Calculated properties

According to r2SCAN + T-matrix and Boltzmann transport, Sn at the Zn position in cubic zinc telluride (neutral, Sn relaxed off the site, like an interstitial beside a vacancy, 1e20 defects/cm³) (remark: this method missed its lab check) has a mean phonon relaxation rate due to defect scattering at 0.5 THz of 0.43 ns⁻¹, a mean phonon relaxation rate due to defect scattering at 1 THz of 22 ns⁻¹, a mean phonon relaxation rate due to defect scattering at 1.5 THz of 79 ns⁻¹ and a mean phonon relaxation rate due to defect scattering at 2 THz of 67 ns⁻¹.